Simulation summary

TiNiAl2 (space group P3m1) | DFT (PBEsol) | density of electronic states g(E) within roughly 0.4 eV on either side of the Fermi level: 0.675 states/eV per atom
ZnRhSc2 (space group P4/mmm, No. 123), (110) slab, film 9.1 angstroms in thickness | DFT (r2SCAN) | density of electronic states g(E) within roughly 0.2 eV on either side of the Fermi level: 0.725 states/eV per atom
ordered Ti2Mo0.5W0.5P2 (space group P4/m, No. 83) | PET-OMAD-S (machine-learned potential) | volume per atom: 14 Å³ per atom
GeTe2 (space group C2/c), (001) surface, 11.5 Å film | DFT (PBEsol) | ionization energy: 5.1 eV
Ag2RhSr4 (space group C2/m, No. 12) | DFT (PBEsol) | volume per atom: 32 Å³ per atom
RhLiSe2 (space group P-3m1, No. 164) | PET-MAD-S 1.6 (machine-learned potential) | modulus of rigidity (Hill average): 34.65 GPa | polycrystalline Young's modulus (Hill): 88.03 GPa | elastic tensor component C11: 140.9 GPa | elastic tensor component C12: 47.75 GPa | elastic tensor component C13: 39.27 GPa | elastic tensor component C33: 73.08 GPa
SnZr2 (space group I4/mmm, No. 139), (101) slab, film 13.8 angstroms in thickness | hybrid DFT (HSE06) | work function Φ: 3.1 eV
Pd5Cu4 (space group I4/mmm), (101) surface, 10.1 Å film | SOGGA | calculated bandgap: 0.0 eV